Simulation summary

a-InGaZnO4 (cooling rate 270 K/ps), O atom (bonded to 3 Ga at 1.80 to 1.99 Å), quenched sample no. 4, free of defects; HSE06 on r2SCAN geometries (remark: such values missed their lab check; a learned potential made the glass); ¹⁷O NMR quadrupolar coupling parameter C_Q 4.62 MHz
amorphous indium gallium zinc oxide with an atomic ratio of In:Ga:Zn = 1:2:1, O atom (bonded to 3 Ga at 1.85 to 1.95 Å), quenched sample no. 4, free of defects; r²SCAN (remark: such values missed their lab check; a learned potential made the glass); ¹⁷O NMR quadrupolar coupling parameter C_Q 6.06 MHz; EFG asymmetry parameter η 0.26